Calculations on a Co atom occupying a Dy lattice site in cubic dysprosium oxide (Ia-3, cubic) (lattice site of multiplicity 8 and Wyckoff letter a, bonded to 6 O, bond lengths averaging 2.28 Å) with DD-RSH-CAM (remark: a further charge may be stable; this method missed its lab check) yield a highest thermodynamically stable charge state of 2 e and a lowest stable charge state of -1 e.
With DFT (r2SCAN), we obtain for the Li_i defect in Ti2CN (I41/amd, tetragonal) (ordered phase of the alloy) (remark: not checked against measurements) a dissolution energy of Li, referenced to bulk Li of 4.05 eV.
Calculations on iridium monosilicide (IrSi) (Pnma, orthorhombic) (MnP-type phase, cell edges b < a < c, stretched along [001] with zero transverse and shear stresses) with DFT (r2SCAN) yield a minimum phonon frequency over q-points commensurate with a small supercell at a tensile strain of 15% (excluding acoustic modes at Γ, imaginary given as negative) of 1.51 THz.
With DFT (r2SCAN), we obtain for a nearest-neighbor O_i–Mo_In pair in c-indium sesquioxide (charge +3, on the In site with 6 O at 2.13 to 2.23 Å, atom: In with 6 O at 2.08 to 2.41 Å, 3.3 Å from the defect) a ground-state partial charge on indium from Bader analysis of 1.93 e and a Bader charge difference Δq of In (defective minus pristine crystal) of 0.00 e.
Calculations on an O atom (bonded to 3 In; to 4 In without the defect; 2.75 Å from the defect) at an O vacancy with one H 2.7 Å away (charge -1; as H on metal; the missing O was bonded to 1 In, 1 Ga and 1 Zn; the metals nearest to the vacant site are Ga at 1.6 Å, Zn at 1.7 Å, In at 2.3 Å, Zn at 3.2 Å and Zn at 3.7 Å) in amorphous In-Ga-Zn-O (In:Ga:Zn = 5:1:6) with LAK on r2SCAN geometries (remark: such values missed their lab check; a learned potential made the glass; it may ionize in a larger cell; metals trap two of the electrons, and in HSE06 such forms are almost never as stable as charge +1) yield a ¹⁷O quadrupolar coupling constant C_Q of 4.88 MHz.
With r2SCAN on HSE06 geometries, we obtain for the N_B defect in h-boron nitride (P63/mmc, hexagonal) (at the measured lattice, charge +1, spin 1/2, about D3h symmetry, nucleus: N with 3 N at 1.38 Å, part of the defect and with the most spin) (remark: in a test radical the isotropic part was over 25% off the all-electron value) a ¹⁴N isotropic hyperfine coupling constant of 45.7 MHz and an axial part b of the ¹⁴N hyperfine interaction (A∥ = a_iso + 2b) of 32.1 MHz.
Calculations on a single Sb adatom at a close-packed step of Nb(110) with DFT (PBEsol) yield an energy change on moving from the terrace to the foot of the step of -0.929 eV.
With r2SCAN on r2SCAN+rVV10 geometries, we obtain for a surface O atom (bonded to Ta, and to Ta of the adsorbate; 1.0 Å below the adsorbate-free surface's top heavy atom) beside the adsorbed product of the step O-H* + TaCl5 → O-TaCl4* + HCl on a-Ta2O5 (4.7 OH/nm²) (surface concentration Γ = 0.79 nm⁻²) (remark: one small patch, and a learned potential made the glass; the surface is metastable, as it has a lower form; the product may have lower forms) an initial-state Bader charge of O (no core hole) of -1.06 e and a Bader charge on core-ionised O, counting the hole's positive charge of -0.67 e.
Calculations on vacancy-mediated migration of niobium in tantalum disilicide (TaSi2) (P6222, hexagonal) (Ta sublattice, paired with V_Ta, rich limits at the elemental references or the onset of spontaneous vacancy formation, other compounds not considered) with optB86b-vdW on r2SCAN geometries (remark: the same calculation in r2SCAN missed its lab check; an upper bound; diffusion in real samples may be far faster) yield a Ta-rich activation energy for diffusion via equilibrium vacancies of 8.46 eV and a Si-rich activation energy for diffusion via equilibrium vacancies of 7.10 eV.
With HSE06 on r2SCAN geometries, we obtain for an O atom (bonded to 2 In and 1 Ga; 3.47 Å from the defect) at an O vacancy with one H 2.1 Å away (charge -1; as H on metal; the missing O was bonded to 2 In and 1 Ga; the metals nearest to the vacant site are Ga at 1.5 Å, In at 1.7 Å, In at 2.3 Å, Ga at 3.8 Å and In at 3.9 Å) in amorphous In-Ga-Zn oxide (In:Ga:Zn = 2:1:1) (remark: such values missed their lab check; a learned potential made the glass; metals trap two of the electrons, and in HSE06 such forms are almost never as stable as charge +1) a ¹⁷O quadrupolar coupling constant C_Q of 5.59 MHz.
Calculations on the surface reaction CH3CHCH2_ads → CH2CHCH2_ads + H_ads on single-crystal Ir(100) with rev-vdW-DF2 (remark: this method missed its lab check) yield a reaction barrier measured from the adsorbed reactant of 0.30 eV and an E_a,app (from the gas-phase reactant) of -1.38 eV.
Calculations on the reaction H* + H* → H2(g) (recombinative desorption) at two top atoms that face each other across a trough (Ga-H and Sb-H) on otherwise uncovered (110) surface of GaSb (surface supercell of 1.58 nm²) with transition-state theory on ωB97M-V//r2SCAN+rVV10 (remark: r2SCAN+rVV10 missed its lab check on barriers) yield a lg(k/s⁻¹) at 400 °C of 5.6, a lg(k/s⁻¹) at 550 °C of 7.0 and a lg(k/s⁻¹) at 700 °C of 7.9.